the gas-phase ligand exchange NbI5 + SiCl4 → NbClI4 + SiCl3I was studied in PBE0-D3(BJ)//ωB97X-D3(BJ) (remark: not checked against measurements), where its enthalpy of reaction at 298 K equals 11.2 kJ/mol. Within r²SCAN-D4//ωB97X-D3(BJ), the protolysis reaction Al(CH<sub>3</sub>)<sub>2</sub>Cl(g) + CH<sub>3</sub>C(O)OH(g) → Al(CH<sub>3</sub>C(O)O)(CH<sub>3</sub>)<sub>2</sub>(g) + HCl(g) is found to have an enthalpy of reaction at 298 K of -48.9 kJ/mol. gas-phase ligand exchange between VCl<sub>4</sub> and Al(C<sub>2</sub>H<sub>5</sub>)<sub>3</sub> to form V(C<sub>2</sub>H<sub>5</sub>)Cl<sub>3</sub> and Al(C<sub>2</sub>H<sub>5</sub>)<sub>2</sub>Cl was studied in r²SCAN-D4//ωB97X-D3(BJ) (remark: not checked against measurements), where its enthalpy of reaction at 298 K equals -60.1 kJ/mol. gas-phase ligand exchange between SiHBr<sub>3</sub> and AlH<sub>3</sub> to form SiH<sub>2</sub>Br<sub>2</sub> and AlH<sub>2</sub>Br was studied in PBE0-D3(BJ)//ωB97X-D3(BJ) (remark: not checked against measurements), where its enthalpy of reaction at 298 K equals -75.4 kJ/mol. the bimolecular gas-phase abstraction step GeH<sub>3</sub> + TaF<sub>5</sub> → GeH<sub>3</sub>F + TaF<sub>4</sub> was studied in r²SCAN-D4//ωB97X-D3(BJ) (remark: the same calculation in ωB97M-V missed its lab check on transition metals' reaction enthalpies; strong spin-orbit coupling is left out), where its enthalpy of reaction at 298 K equals 64.0 kJ/mol. Within CCSD(T)//ωB97X-D3(BJ), the gas-phase formation of WO<sub>2</sub>(OOH)Cl and HCl from WO<sub>2</sub>Cl<sub>2</sub> and H<sub>2</sub>O<sub>2</sub> by protonolysis (remark: the same calculation in ωB97M-V missed its lab check on transition metals' reaction enthalpies) is found to have an enthalpy of reaction at 298 K of 5.3 kJ/mol. Within r²SCAN-D4//ωB97X-D3(BJ), the gas-phase oxidative addition NbCp(CO)3 + SiH2Cl2 → Nb(SiH2Cl)CpCl(CO)3 (remark: the same calculation in ωB97M-V missed its lab check on transition metals' reaction enthalpies) is found to have an enthalpy of reaction at 298 K of -81.4 kJ/mol. the gas-phase formation of Al(NH<sub>2</sub>)<sub>3</sub> and C<sub>2</sub>H<sub>6</sub> from Al(C<sub>2</sub>H<sub>5</sub>)(NH<sub>2</sub>)<sub>2</sub> and NH<sub>3</sub> by protonolysis was studied in ωB97M-V//ωB97X-D3(BJ), where its enthalpy of reaction at 298 K equals -91.3 kJ/mol, its Gibbs free energy change for the reaction at 100 °C and 1 bar equals -89.4 kJ/mol, its Gibbs free energy change for the reaction at 200 °C and 1 bar equals -89.1 kJ/mol, its Gibbs free energy change for the reaction at 300 °C and 1 bar equals -88.8 kJ/mol and its Gibbs free energy change for the reaction at 400 °C and 1 bar equals -88.5 kJ/mol. gas-phase ligand exchange between InF<sub>3</sub> and Ga(CH<sub>3</sub>)<sub>3</sub> to form In(CH<sub>3</sub>)F<sub>2</sub> and Ga(CH<sub>3</sub>)<sub>2</sub>F was studied in CCSD(T)//ωB97X-D3(BJ) (remark: not checked against measurements), where its enthalpy of reaction at 298 K equals -94.2 kJ/mol. Within ωB97M-V//ωB97X-D3(BJ), the gas-phase ligand exchange AlH(CH3)2 + GeH4 → AlH2(CH3) + GeH3CH3 (remark: not checked against measurements) is found to have an enthalpy of reaction at 298 K of 17.5 kJ/mol, a Gibbs free energy change for the reaction at 100 °C and 1 bar of 15.5 kJ/mol, a Gibbs free energy change for the reaction at 200 °C and 1 bar of 14.5 kJ/mol, a Gibbs free energy change for the reaction at 300 °C and 1 bar of 13.5 kJ/mol and a Gibbs free energy change for the reaction at 400 °C and 1 bar of 12.5 kJ/mol. Within PBE0-D3(BJ)//ωB97X-D3(BJ), the insertion reaction CuCl + SiHCl → Cu(SiHCl<sub>2</sub>) in the gas phase (remark: the same calculation in ωB97M-V missed its lab check on transition metals' reaction enthalpies) is found to have an enthalpy of reaction at 298 K of -239.7 kJ/mol. the homogeneous gas reaction in which Mo(CH<sub>2</sub>CHCHCH<sub>2</sub>)<sub>2</sub> oxidatively adds CH<sub>3</sub>CH<sub>2</sub>I to afford Mo(CH<sub>2</sub>CHCHCH<sub>2</sub>)<sub>2</sub>(C<sub>2</sub>H<sub>5</sub>)I was studied in r²SCAN-D4//ωB97X-D3(BJ) (remark: the same calculation in ωB97M-V missed its lab check on transition metals' reaction enthalpies; the path may end in a higher isomer of the product), where its enthalpy of reaction at 298 K equals -156.3 kJ/mol.